Computed values

## single Re atom on free-standing ML 1T-HfS2 with a top-bottom S vacancy pair at the shortest possible separation
HSE06+rVV10 on r2SCAN+rVV10 geometries results
remark: the same calculation in r2SCAN+rVV10 missed its lab check
energy relative to an adatom on the pristine sheet (at its deepest site): -1.88 eV
energy relative to an adatom on the pristine sheet (at the transition state for passing through): -0.34 eV

## bare Cu(111) surface, reaction AlMe3 → AlMe2* + Me* (dissociative adsorption), surface supercell of 0.88 nm²
r2SCAN+rVV10 results
zero-point correction to the activation barrier (from the adsorbed state): -0.02 eV
zero-point correction to the transition-state energy (relative to the separated reactants): 0.00 eV
zero-point correction to the adsorption energy before reaction: 0.02 eV
zero-point correction to the reaction energy (from the separated reactants to the product): 0.00 eV

## perovskite CaTiO3 with 1 Mg for Ti and 2 La for Ca in 8 formula units, lowest arrangement found, stress-free, space group P1, pseudocubic axes a ≤ b ≤ c, single domain at 0 K and fixed strain
r2SCAN+rVV10 with PBEsol's Born charges and ε∞ results
remark: this method missed its lab check; the perovskite cell's tilts and polarity may come from its cation order; functionals disagree on how polar it is; the cell is polar, so this may be a frozen ferroelectric's response; r2SCAN+rVV10 overestimates undoped CaTiO3's permittivity
permittivity between fields of ±1 MV/cm (along a): 123
polarization induced by 1 MV/cm (along a, in the stiffer sense): 10.21 μC/cm²
energy density stored at 1 MV/cm (along a, in the stiffer sense): 4.47 J/cm³
polarization induced by 1 MV/cm (along a, in the softer sense): 11.43 μC/cm²
energy density stored at 1 MV/cm (along a, in the softer sense): 4.82 J/cm³

## amorphous InGaZnO4 surface at a coverage of 6.9 OH per nm², C atom (in C3H9Si; bonded to 3 H and Si; one of 3 alike) of the adsorbed product of the step O-H* + SiMe3(NMe2) → O-SiMe3* + HNMe2, 0.86 nm⁻² coverage
r2SCAN ΔSCF on r2SCAN+rVV10 geometries results
remark: its lab check passed, but had no case like this; one small patch, and a learned potential made the glass; the surface is metastable, as it has a lower form; the product may have lower forms
core-level C 1s binding energy (from the vacuum level of the adsorbate-free surface, calibrated to one measured line): 288.81 eV

## Zr-Al compound Zr3Al in Pm-3m, #221, vacancy-mediated Zr self-diffusion jump, 3.1 Å hop along (0.5, 0, 0.5) in fractional coordinates
RPBE + a wind-force scattering model results
remark: the same calculation in r2SCAN missed its lab check; its sign is often wrong in transition metals
electron-wind coefficient K, the wind's effective charge times the resistivity (negative if pushed along the electron flow) (current along the jump): 186 μΩ cm

## a-Al2O3 with a surface OH coverage of 7.2 per nm², reaction O-H* + MoCp2H2 → O-MoH2(C5H5)* + CpH (MoCp2H2 = bis(cyclopentadienyl)dihydridomolybdenum) at a full inhibitor layer of bis(dimethylamino)dimethylsilane (bound by SiMe2(NMe2)2 + H* → SiC4H12N* + C2H7N; 1.8 per nm²), 1.11 nm² periodic slab, gas held at 10 Pa
transition-state theory on r2SCAN+rVV10 results
remark: not checked against measurements; one patch of a glass that a learned potential made; the slab has a lower form; with estimated vibrations
Arrhenius activation energy of the reaction from the adsorbed state (250 °C): 2.44 eV
log10 of the prefactor of the reaction from the adsorbed state in s⁻¹ (250 °C): 12.3
log10 of the rate constant of the reaction from the adsorbed state in s⁻¹ (250 °C): -11.2
log10 of the reverse rate constant in s⁻¹ (250 °C): 6.2
log10 of the reaction probability per collision (250 °C): -23.7

## amorphous In-Ga-Zn oxide (In:Ga:Zn = 4:2:3), O atom (bonded to 2 In and 1 Ga; 3.29 Å from the defect) at an O vacancy (charge 0; the missing O was bonded to 3 In; nearest metals In at 1.5 Å, In at 2.1 Å, In at 2.5 Å, Zn at 2.8 Å and Zn at 3.3 Å)
r²SCAN results
remark: not checked against measurements; a learned potential made the glass; with the core hole its sign may differ
initial-state O 1s binding-energy shift (relative to its element's mean in the defect-free film): 0.11 eV
initial-state O 1s binding-energy shift (relative to the same atom without the defect): -0.01 eV

## monoclinic Ga2O3, V_Ga-N_O complex, charge state +3, 4-fold coordinated Ga site and 3-fold coordinated O site, C1 symmetry but close to Cs
r²SCAN results
remark: the defect's name may not fit its relaxed structure
mean distance from N to 3 O neighbours (for the defect's N): 1.339 Å
net spin moment: 1 μB

## In0.5Ga0.5As grown pseudomorphically on InP(001), P atom (bonded to 4 In at 2.55 to 2.56 Å; 2.3 Å into the InP from the interface) in a stack
r2SCAN ΔSCF on HSE06 geometries results
remark: atoms' shifts narrowly missed their lab check; one small model of the interface; the alloy is an ordered stand-in
core-level P 2p binding-energy shift (relative to the mean line inside the InP): -0.01 eV

## monoclinic HfO2 in P21/c, Re on Hf's site, net spin 3 μB at charge 0 and 2 μB at charge -1
DD-r2SCAN results
remark: such barriers missed their lab check, and real ones can be far lower
classical capture barrier from the configuration-coordinate curves (electron capture at charge 0): 0.11 eV
Marcus capture barrier (electron capture at charge 0): 0.09 eV

## gaseous SnHBr2, name: dibromohydridotin
ωB97M-V//ωB97X-D3(BJ) results
Sn 5p share of the orbital emptied by vertical ionization: 37 %
Br 4p share of the orbital emptied by vertical ionization: 30 %
Sn 5s share of the orbital emptied by vertical ionization: 20 %
H 1s share of the orbital emptied by vertical ionization: 9 %
root-mean-square radius of the orbital emptied by vertical ionization: 2.1 Å

## Pca2₁ HfO2 with 3.12% Sr on cation sites, compensated by vacancies on 1.56% of O sites, unstressed, disorder represented by a single Hf31SrO63 quasirandom cell
r2SCAN+rVV10 results
volume per cation site: 33.36 Å³
mean polar displacement of the anions from their fluorite sites: 0.282 Å